According to DFT (PBE), Ge9Pb (space group R3m, #160) has an electronic density of states near the Fermi level (within about 0.2 eV) of 0.098 states/eV per atom.